DFT results

tetragonal SrTiN2 (P4/nmm, No. 129), gap: G0W0, wavelength: 633, pitch: 285, height: 316 / Meep, on r2SCAN with the gap of G₀W₀@r2SCAN / metalens zone efficiency at 633 nm: 79 %
monoclinic Ag2CdGeTe2Se2 (C2, No. 5), gap: HSE06, wavelength: 633, pitch: 285, height: 316 / an index that was given by hand (remark: with an index that was given by hand) / metalens zone efficiency at 633 nm: 15 % / index of refraction of the film at 633 nm: 3.18 / film k at 633 nm: 0.45